Calculated properties

H$_2$SSr$_2$ [P$\bar{3}$m1, trigonal], shear strain of +4.5% between the [1$\bar{1}$00] and [0001] directions by PBEsol => E$_{onset}$ (α = 10 μm⁻¹) 3.091 eV, power reflection coefficient at 589 nm 15.56 %, optical constant n at 589 nm 2.303, extinction coefficient κ (λ = 589 nm) 0.000, optical constant n at 193 nm 2.087, extinction coefficient κ (λ = 193 nm) 1.448
Bi$_2$CaO$_6$Zr [R3, rhombohedral], at 8 GPa by r2SCAN => E$_{onset}$ (α = 10 μm⁻¹) 3.625 eV, power reflection coefficient at 589 nm 18.05 %, optical constant n at 589 nm 2.478, extinction coefficient κ (λ = 589 nm) 0.000, optical constant n at 193 nm 2.442, extinction coefficient κ (λ = 193 nm) 1.599
Al$_2$MgO$_6$Sn [P$\bar{3}$m1, trigonal] by SCAN0 => E$_{onset}$ (α = 10 μm⁻¹) 7.159 eV, power reflection coefficient at 589 nm 6.949 %, optical constant n at 589 nm 1.716, extinction coefficient κ (λ = 589 nm) 0.000, optical constant n at 193 nm 1.845, extinction coefficient κ (λ = 193 nm) 0.083
HINa$_2$ [P4/mmm, tetragonal] by SCAN => E$_{onset}$ (α = 10 μm⁻¹) 4.003 eV, power reflection coefficient at 589 nm 8.943 %, optical constant n at 589 nm 1.853, extinction coefficient κ (λ = 589 nm) 0.000, optical constant n at 193 nm 1.833, extinction coefficient κ (λ = 193 nm) 0.678
BaKP [F$\bar{4}$3m, cubic] by r2SCAN => E$_{onset}$ (α = 10 μm⁻¹) 2.303 eV, power reflection coefficient at 589 nm 26.19 %, optical constant n at 589 nm 3.072, extinction coefficient κ (λ = 589 nm) 0.259, extinction coefficient κ (λ = 193 nm) 1.042
GaNaO$_8$W$_2$ [P$\bar{3}$m1, trigonal] by r2SCAN+rVV10 => E$_{onset}$ (α = 10 μm⁻¹) 5.299 eV, power reflection coefficient at 589 nm 10.08 %, optical constant n at 589 nm 1.930, extinction coefficient κ (λ = 589 nm) 0.000, optical constant n at 193 nm 2.004, extinction coefficient κ (λ = 193 nm) 0.984
O$_6$Ta$_2$V [P4$_2$/mnm, tetragonal] by r2SCANh (remark: not the ground state) => E$_{onset}$ (α = 10 μm⁻¹) 1.658 eV, power reflection coefficient at 589 nm 28.48 %, optical constant n at 589 nm 2.768, extinction coefficient κ (λ = 589 nm) 1.133, optical constant n at 193 nm 2.433, extinction coefficient κ (λ = 193 nm) 1.240
CsMg4N2As [P4/mmm] by PBEsol => E$_{onset}$ (α = 10 μm⁻¹) 2.332 eV, power reflection coefficient at 589 nm 25.99 %, optical constant n at 589 nm 3.050, extinction coefficient κ (λ = 589 nm) 0.285, optical constant n at 193 nm 1.721, extinction coefficient κ (λ = 193 nm) 2.070
B$_2$GaIn$_4$P$_7$ [Imm2, orthorhombic], biaxial ε$_∥$ = +1%, (010) plane by r2SCAN => E$_{onset}$ (α = 10 μm⁻¹) 2.322 eV, power reflection coefficient at 589 nm 34.55 %, optical constant n at 589 nm 3.824, extinction coefficient κ (λ = 589 nm) 0.314, optical constant n at 193 nm 1.477, extinction coefficient κ (λ = 193 nm) 2.704
OSr$_2$Te [P4/nmm, tetragonal], at 4 GPa by B3LYP => E$_{onset}$ (α = 10 μm⁻¹) 4.340 eV, power reflection coefficient at 589 nm 14.26 %, optical constant n at 589 nm 2.214, extinction coefficient κ (λ = 589 nm) 0.000, optical constant n at 193 nm 2.414, extinction coefficient κ (λ = 193 nm) 1.345
skippenite (Bi$_2$Se$_2$Te), +2.4% uniaxial strain parallel to [0001] by HSEsol => E$_{onset}$ (α = 10 μm⁻¹) 1.794 eV, power reflection coefficient at 589 nm 54.93 %, optical constant n at 589 nm 6.128, extinction coefficient κ (λ = 589 nm) 1.892, optical constant n at 193 nm 0.911, extinction coefficient κ (λ = 193 nm) 1.500
AsKN$_2$ [Fd$\bar{3}$m, cubic] by r2SCAN => E$_{onset}$ (α = 10 μm⁻¹) 3.356 eV, power reflection coefficient at 589 nm 14.13 %, optical constant n at 589 nm 2.204, extinction coefficient κ (λ = 589 nm) 0.044, optical constant n at 193 nm 2.078, extinction coefficient κ (λ = 193 nm) 0.981